{"compound": "a-InGaZnO4 model prepared by cooling at 270 K/ps", "system": "In atom (bonded to 6 O at 2.12 to 2.35 Å), pristine, quenched model 3", "method": "r²SCAN", "remark": "such values missed their lab check, which had only other elements; a learned potential made the glass; the sign means little, as η is near 1", "quadrupole coupling C_Q of ¹¹⁵In [MHz]": 158, "field-gradient asymmetry η": 0.94}
{"compound": "a-InGaZnO (In:Ga:Zn = 1:3:2)", "system": "In atom (bonded to 4 O at 2.02 to 2.08 Å), pristine, quenched model 7", "method": "HSE06 on r2SCAN geometries", "remark": "such values missed their lab check, which had only other elements; a learned potential made the glass", "quadrupole coupling C_Q of ¹¹⁵In [MHz]": 114}
{"compound": "amorphous indium gallium oxide with an atomic In:Ga ratio of 3:1", "system": "In atom (bonded to 4 O and 1 H; to 5 O without the defect; 1.86 Å from the defect) at interstitial H (charge -1; as H on metal; nearest metals In at 1.8 Å, In at 1.9 Å, Ga at 3.1 Å, In at 3.2 Å and In at 3.4 Å)", "method": "r²SCAN", "remark": "such values missed their lab check, which had only other elements; a learned potential made the glass; usually not the lowest form at this charge; includes a lasting rearrangement of the glass", "quadrupole coupling C_Q of ¹¹⁵In [MHz]": -153, "field-gradient asymmetry η": 0.69}
{"compound": "amorphous-phase In2O3", "system": "In atom (neighbours O at 2.12, 2.15, 2.30, 2.33, 2.39 and 2.54 Å; H at 1.84 Å; nearest metal In at 3.14 Å; 1.84 Å from the defect) at an O vacancy holding two H (charge 0; as two H on metals; the missing O was bonded to 4 In; nearest metals In at 2.0 Å, In at 2.2 Å, In at 2.3 Å, In at 2.6 Å and In at 3.7 Å)", "method": "HSE06 on r2SCAN geometries", "remark": "such values missed their lab check, which had only other elements; a learned potential made the glass", "quadrupole coupling C_Q of ¹¹⁵In [MHz]": 240, "field-gradient asymmetry η": 0.82}
{"compound": "amorphous In-Ga-Zn oxide (In:Ga:Zn = 3:1:2)", "system": "In atom (bonded to 6 O; 3.56 Å from the defect) at an O vacancy holding one H (charge +1; as H on metal; the missing O was bonded to 2 In, 1 Ga and 1 Zn; nearest metals Zn at 2.0 Å, In at 2.1 Å, Ga at 2.3 Å, In at 2.5 Å and Zn at 3.2 Å)", "method": "r²SCAN", "remark": "such values missed their lab check, which had only other elements; a learned potential made the glass", "quadrupole coupling C_Q of ¹¹⁵In [MHz]": -112, "field-gradient asymmetry η": 0.21}
{"compound": "amorphous indium zinc oxide with an atomic In:Zn ratio of 1:2", "system": "In atom (bonded to 5 O and 1 H; to 6 O without the defect; 2.16 Å from the defect) at an O vacancy holding one H (charge +1; as H on metal; the missing O was bonded to 2 In and 2 Zn; nearest metals Zn at 1.9 Å, In at 2.1 Å, In at 2.3 Å, Zn at 2.9 Å and Zn at 3.5 Å)", "method": "HSE06 on r2SCAN geometries", "remark": "such values missed their lab check, which had only other elements; a learned potential made the glass", "quadrupole coupling C_Q of ¹¹⁵In [MHz]": 106}
{"compound": "a-InGaZnO (In:Ga:Zn = 2:1:1)", "system": "In atom (neighbours O at 2.06, 2.11, 2.12 and 2.24 Å; H at 1.81 Å; nearest metal Ga at 3.04 Å; 1.81 Å from the defect) at an O vacancy holding two H (charge +2; as one H on metal and a hydroxyl; the missing O was bonded to 3 In; nearest metals In at 1.9 Å, In at 2.1 Å, In at 2.3 Å, In at 3.1 Å and Ga at 3.3 Å)", "method": "r²SCAN", "remark": "such values missed their lab check, which had only other elements; a learned potential made the glass", "quadrupole coupling C_Q of ¹¹⁵In [MHz]": 366, "field-gradient asymmetry η": 0.45}
{"compound": "amorphous In-Ga-Zn oxide (In:Ga:Zn = 3:2:1)", "system": "In atom (bonded to 5 O at 2.02 to 2.54 Å), defect-free, quenched sample 2", "method": "r²SCAN", "remark": "such values missed their lab check, which had only other elements; a learned potential made the glass", "quadrupole coupling C_Q of ¹¹⁵In [MHz]": 238, "field-gradient asymmetry η": 0.89}
{"compound": "a-InGaZnO (In:Ga:Zn = 4:2:3)", "system": "In atom (with a share of the trapped electrons; neighbours O at 2.06, 2.09 and 2.24 Å; nearest metal Ga at 2.66 Å; 3.84 Å from the defect) at an O vacancy holding one H (charge -1; as H on metal; the missing O was bonded to 2 In and 1 Ga; nearest metals Ga at 1.7 Å, In at 2.1 Å, Zn at 2.7 Å, In at 3.4 Å and Zn at 3.5 Å)", "method": "LAK on r2SCAN geometries", "remark": "such values missed their lab check, which had only other elements; a learned potential made the glass; it may ionize in a larger cell; metals trap two of the electrons, and in HSE06 such forms are almost never as stable as charge +1; includes a lasting rearrangement of the glass; the sign means little, as η is near 1", "quadrupole coupling C_Q of ¹¹⁵In [MHz]": -294, "field-gradient asymmetry η": 0.85}
{"compound": "a-InGaZnO (In:Ga:Zn = 4:1:1)", "system": "In atom (bonded to 5 O; 3.44 Å from the defect) at an O vacancy holding one H (charge -1; as H on metal; the missing O was bonded to 2 In and 1 Ga; nearest metals In at 1.7 Å, In at 1.8 Å, In at 2.1 Å, In at 3.0 Å and In at 3.6 Å)", "method": "r²SCAN", "remark": "such values missed their lab check, which had only other elements; a learned potential made the glass; it may ionize in a larger cell; metals trap two of the electrons, and in HSE06 such forms are almost never as stable as charge +1", "quadrupole coupling C_Q of ¹¹⁵In [MHz]": 271, "field-gradient asymmetry η": 0.85}
{"compound": "a-InGaZnO (In:Ga:Zn = 2:1:3)", "system": "In atom (bonded to 6 O; 2.54 Å from the defect) at interstitial H (charge -1; as a hydroxyl; nearest metals Ga at 2.4 Å, Zn at 2.5 Å, Zn at 2.5 Å, In at 2.5 Å and Zn at 2.6 Å)", "method": "HSE06 on r2SCAN geometries", "remark": "such values missed their lab check, which had only other elements; a learned potential made the glass; it may ionize in a larger cell; metals trap two of the electrons, and in HSE06 such forms are almost never as stable as charge +1; includes a lasting rearrangement of the glass", "quadrupole coupling C_Q of ¹¹⁵In [MHz]": 177}
{"compound": "amorphous indium zinc oxide with an atomic In:Zn ratio of 1:1", "system": "In atom (bonded to 6 O; 3.88 Å from the defect) at interstitial H (charge -1; as H on metal; nearest metals Zn at 1.8 Å, In at 1.9 Å, Zn at 2.0 Å, Zn at 3.0 Å and In at 3.1 Å)", "method": "LAK on r2SCAN geometries", "remark": "such values missed their lab check, which had only other elements; a learned potential made the glass; it may ionize in a larger cell; usually not the lowest form at this charge", "quadrupole coupling C_Q of ¹¹⁵In [MHz]": -122}